Simulation summary

rhombohedral Dy2SiTe (R-3m) by PBEsol -> Dy d partial density of states at the Fermi level 0.18 per eV per Dy atom
cubic Dy3PbC (Pm-3m) by r²SCAN+rVV10 -> Dy d partial density of states at the Fermi level 0.61 per eV per Dy atom